DFT results

Formula, Space group, Case, Method, Remark, Result
orthorhombic SrPd5Ge2, Immm, at 3 GPa, DFT (r2SCAN), -, density of states within about 0.2 eV of the Fermi level 0.392 states/eV per atom
orthorhombic CoPd5, Amm2, -, PET-OMat-S (machine-learned potential), -, lowest optical phonon at the zone centre (negative if imaginary) 66.33 cm⁻¹
D019 Ti3Sn, P63/mmc, -, DFT (r2SCAN), -, theoretical band gap 0.0 eV
BaTiSe3, P3m1, -, PBEsol+U, -, volume 26 Å³/atom
rhombohedral MgCd4S3Te2, R3m, +1.5% uniaxial strain along [0001], DFT (r2SCAN), -, "energy relative to the unstrained cell 1.145 meV/atom; uniaxial stress, positive in tension 0.936 GPa"
tetragonal MnPd5Si, P4/mmm, "+3.6% biaxial strain in the (001) plane, other dimensions held", DFT (PBEsol), -, net magnetic moment 0.6 μB/atom
FeCoPt, Pnma, -, DFT (PBEsol), -, lowest optical phonon at the zone centre (negative if imaginary) 64.40 cm⁻¹
trigonal VSn2Se6, P-31m, -, rVV10, not the ground state; doubtful, density of states within about 0.2 eV of the Fermi level 0.604 states/eV per atom; shear modulus (Hill average) 15.13 GPa; Young's modulus (Hill average) 40.11 GPa; elastic constant C11 88.10 GPa; elastic constant C12 30.26 GPa; elastic constant C13 23.84 GPa
BaIrGeO6, P312, -, DFT-LDA, -, net magnetic moment 0.0 μB/atom
orthorhombic HfTi2B4, Immm, -, DFT (PBEsol), without LO-TO splitting, highest zone-center phonon frequency 799 cm-1
MgTe, F-43m, at 4.5 GPa, MGGAC, -, mean electron effective mass 0.37 m_e
trigonal InGa3Sb2As2, P3m1, +3.6% uniaxial strain along [1-100], SG4, -, "energy relative to the unstrained cell 7.562 meV/atom; uniaxial stress, positive in tension 2.397 GPa"
cubic Hg4STe3, P-43m, -1.5% biaxial strain in the (001) plane, GAM, -, "energy relative to the unstrained cell 1.823 meV/atom; mean in-plane stress, positive in tension -0.496 GPa"
monoclinic Y3ScIn4O12, Pm, -, hybrid DFT (HSE06), -, formation energy -2.6 eV/atom
gamma-Nb4N3, -, +1.5% uniaxial strain along [110], optPBE-vdW, -, density of states within about 0.2 eV of the Fermi level 0.410 states/eV per atom
TiCr5Ga2, P-4m2, "+3% uniaxial strain along [100], other dimensions held", DFT-LDA, -, density of states within about 0.2 eV of the Fermi level 0.830 states/eV per atom
monoclinic Cu2InAlO4, P2/m, "+1% biaxial strain in the (100) plane, other dimensions held", DFT (PBEsol), doubtful, hole mass (harmonic mean over directions) 1.177 m_e
RbCuScF6, P312, on the lattice of RbCuAlF6, DFT (r2SCAN), "doubtful: the average over energy may be far from the value at the Fermi level itself, and can even change the other way", density of states within about 0.2 eV of the Fermi level 0.615 states/eV per atom
tetragonal Ag2CuNTe4, I-42m, -, DFT (PBEsol), -, volume 25 Å³/atom
Ag2ZnBr2I2, P1, -, hybrid DFT (HSE06), -, volume 34 Å³/atom
TaRuPd4, F-43m, -, LAK, -, net magnetic moment 0.3 μB/atom
orthorhombic Sc2Mn4SiGeC2, Amm2, +6.75% shear strain between [100] and [001], DFT (PBEsol), -, net magnetic moment 0.4 μB/atom
triclinic ZnTl3AsSe4, P1, -, HSEsol, -, theoretical smallest direct gap 0.675 eV
orthorhombic Al2B5N4P3, Imm2, -, OFR2, -, theoretical band gap 0.0 eV